{"formula": "CoZnIn2", "sg": "P42/mnm, no. 136", "case": "temperature: 300", "xc": "Boltzmann equation in PET-MAD, on a structure that the potential relaxed and DFT didn't", "remark": "without scattering by electrons", "lattice thermal conductivity along b at 300 K by the Boltzmann equation in a learned potential [W/(m K)]": 2.28, "lattice thermal conductivity along c at 300 K by the Boltzmann equation in a learned potential [W/(m K)]": 2.31}
{"formula": "Cu3Ta2O8", "sg": "P-1", "case": "temperature: 300", "xc": "Boltzmann equation in PET-OMat, on a structure that the potential relaxed and DFT didn't", "remark": "without scattering by spins", "lattice thermal conductivity along b at 300 K by the Boltzmann equation in a learned potential [W/(m K)]": 5.91, "lattice thermal conductivity along c at 300 K by the Boltzmann equation in a learned potential [W/(m K)]": 3.72}
{"formula": "RbInSn3Ge2", "sg": "Cmc21, no. 36", "case": "temperature: 300", "xc": "Boltzmann equation in PET-MAD, on a structure that the potential relaxed and DFT didn't", "remark": "without scattering by electrons", "lattice thermal conductivity along b at 300 K by the Boltzmann equation in a learned potential [W/(m K)]": 3.52, "lattice thermal conductivity along c at 300 K by the Boltzmann equation in a learned potential [W/(m K)]": 2.26}
{"formula": "SrCaCo2N2", "sg": "Pmmm, no. 47", "case": "temperature: 300", "xc": "Boltzmann equation in PET-OMat, on a structure that the potential relaxed and DFT didn't", "remark": "without scattering by spins", "lattice thermal conductivity along b at 300 K by the Boltzmann equation in a learned potential [W/(m K)]": 8.95, "lattice thermal conductivity along c at 300 K by the Boltzmann equation in a learned potential [W/(m K)]": 57.40}
{"formula": "YRu2Sb", "sg": "Fm-3m", "case": "temperature: 300", "xc": "Boltzmann equation in PET-MAD, on a structure that the potential relaxed and DFT didn't", "remark": "without scattering by electrons", "lattice thermal conductivity along b at 300 K by the Boltzmann equation in a learned potential [W/(m K)]": 12.36, "lattice thermal conductivity along c at 300 K by the Boltzmann equation in a learned potential [W/(m K)]": 12.36}
{"formula": "GaV2O4F", "sg": "C2/m, no. 12", "case": "temperature: 300", "xc": "Boltzmann equation in PET-OMat, on a structure that the potential relaxed and DFT didn't", "remark": "without scattering by spins", "lattice thermal conductivity along b at 300 K by the Boltzmann equation in a learned potential [W/(m K)]": 26.44, "lattice thermal conductivity along c at 300 K by the Boltzmann equation in a learned potential [W/(m K)]": 4.91}
{"formula": "MoC", "sg": "I41md, no. 109", "case": "temperature: 300", "xc": "Boltzmann equation in PET-MAD, on a structure that the potential relaxed and DFT didn't", "remark": "without scattering by electrons; metallic, and in good metals electrons carry most of the heat; the lattice part leaves out scattering by electrons, so may be too high", "lattice thermal conductivity along b at 300 K by the Boltzmann equation in a learned potential [W/(m K)]": 76.81, "lattice thermal conductivity along c at 300 K by the Boltzmann equation in a learned potential [W/(m K)]": 53.61}
{"formula": "triclinic FeVO4", "case": "temperature: 300", "xc": "Boltzmann equation in PET-OMat, on a structure that the potential relaxed and DFT didn't", "remark": "without scattering by spins", "lattice thermal conductivity along b at 300 K by the Boltzmann equation in a learned potential [W/(m K)]": 3.60, "lattice thermal conductivity along c at 300 K by the Boltzmann equation in a learned potential [W/(m K)]": 3.23}
{"formula": "NiGe5As4", "sg": "I-4, no. 82", "case": "temperature: 300", "xc": "Boltzmann equation in PET-MAD, on a structure that the potential relaxed and DFT didn't", "remark": "without scattering by electrons; metallic, and in good metals electrons carry most of the heat; the lattice part leaves out scattering by electrons, so may be too high", "lattice thermal conductivity along b at 300 K by the Boltzmann equation in a learned potential [W/(m K)]": 12.60, "lattice thermal conductivity along c at 300 K by the Boltzmann equation in a learned potential [W/(m K)]": 13.47}
{"formula": "NiGe(BO3)2", "sg": "R-3, no. 148", "case": "temperature: 300", "xc": "Boltzmann equation in PET-OMat, on a structure that the potential relaxed and DFT didn't", "remark": "without scattering by spins", "lattice thermal conductivity along b at 300 K by the Boltzmann equation in a learned potential [W/(m K)]": 17.18, "lattice thermal conductivity along c at 300 K by the Boltzmann equation in a learned potential [W/(m K)]": 12.98}
{"formula": "hexagonal ZrO", "case": "temperature: 300", "xc": "Boltzmann equation in PET-MAD, on a structure that the potential relaxed and DFT didn't", "remark": "without scattering by electrons; metallic, and in good metals electrons carry most of the heat; the lattice part leaves out scattering by electrons, so may be too high", "lattice thermal conductivity along b at 300 K by the Boltzmann equation in a learned potential [W/(m K)]": 30.71, "lattice thermal conductivity along c at 300 K by the Boltzmann equation in a learned potential [W/(m K)]": 34.28}
{"formula": "Ba3Fe3TaSi2O14", "sg": "P321, no. 150", "case": "temperature: 300", "xc": "Boltzmann equation in PET-OMat, on a structure that the potential relaxed and DFT didn't", "remark": "without scattering by spins", "lattice thermal conductivity along b at 300 K by the Boltzmann equation in a learned potential [W/(m K)]": 1.32, "lattice thermal conductivity along c at 300 K by the Boltzmann equation in a learned potential [W/(m K)]": 2.23}
{"formula": "GaGe2Si4As", "sg": "C2/m, no. 12", "case": "temperature: 300", "xc": "Boltzmann equation in PET-MAD, on a structure that the potential relaxed and DFT didn't", "remark": "without scattering by electrons", "lattice thermal conductivity along b at 300 K by the Boltzmann equation in a learned potential [W/(m K)]": 55.03, "lattice thermal conductivity along c at 300 K by the Boltzmann equation in a learned potential [W/(m K)]": 45.91}
{"formula": "inverse spinel NiAl2O4", "sg": "Imma, no. 74", "case": "temperature: 300", "xc": "Boltzmann equation in PET-OMat, on a structure that the potential relaxed and DFT didn't", "remark": "without scattering by spins", "lattice thermal conductivity along b at 300 K by the Boltzmann equation in a learned potential [W/(m K)]": 32.10, "lattice thermal conductivity along c at 300 K by the Boltzmann equation in a learned potential [W/(m K)]": 31.69}